Compound, Symmetry, Theory, Result
Zn₃Cu₂Ta, No. 123, DFT (r2SCAN), mean Bader basin volume (Ta) 16.6 Å³; mean Bader basin volume (Cu) 12.7 Å³; mean Bader basin volume (Zn) 13.0 Å³
SnZn₂Pt₅, No. 55, DFT (r2SCAN), mean Bader basin volume (Pt) 17.8 Å³; mean Bader basin volume (Zn) 10.2 Å³; mean Bader basin volume (Sn) 14.0 Å³
Pd₆TiCa, No. 123, DFT (r2SCAN), mean Bader basin volume (Ca) 11.4 Å³; mean Bader basin volume (Ti) 9.6 Å³; mean Bader basin volume (Pd) 17.7 Å³
PaRb₄O₅, No. 79, DFT (r2SCAN), mean Bader basin volume (Rb) 26.3 Å³; mean Bader basin volume (Pa) 17.7 Å³; mean Bader basin volume (O) 18.0 Å³
BiCoSbO6, P42nm, r²SCAN+U, mean Bader basin volume (Bi) 12.7 Å³; mean Bader basin volume (Co) 9.0 Å³; mean Bader basin volume (Sb) 9.2 Å³; mean Bader basin volume (O) 12.9 Å³
InAu₂Ba, No. 166, DFT (r2SCAN), mean Bader basin volume (Ba) 28.4 Å³; mean Bader basin volume (Au) 29.6 Å³; mean Bader basin volume (In) 23.8 Å³
Sn₄CuIr, No. 141, DFT (r2SCAN), mean Bader basin volume (Ir) 24.2 Å³; mean Bader basin volume (Cu) 16.0 Å³; mean Bader basin volume (Sn) 22.5 Å³
Cu₂Pd₅Mn, No. 139, DFT (r2SCAN), mean Bader basin volume (Mn) 10.9 Å³; mean Bader basin volume (Pd) 15.8 Å³; mean Bader basin volume (Cu) 11.6 Å³
Mg14CoMnO16, P4/mmm, r²SCAN+U, mean Bader basin volume (Mg) 4.5 Å³; mean Bader basin volume (Co) 8.8 Å³; mean Bader basin volume (Mn) 8.9 Å³; mean Bader basin volume (O) 13.8 Å³
Mg2ScNb3N6, C2/m, DFT (r2SCAN), mean Bader basin volume (Mg) 4.6 Å³; mean Bader basin volume (Sc) 8.5 Å³; mean Bader basin volume (Nb) 10.7 Å³; mean Bader basin volume (N) 12.9 Å³
AmFr₂O₄, No. 139, DFT (r2SCAN), mean Bader basin volume (Fr) 38.3 Å³; mean Bader basin volume (Am) 13.8 Å³; mean Bader basin volume (O) 15.0 Å³
Sn₆GaMg₅, No. 65, DFT (r2SCAN), mean Bader basin volume (Mg) 7.8 Å³; mean Bader basin volume (Ga) 22.8 Å³; mean Bader basin volume (Sn) 36.4 Å³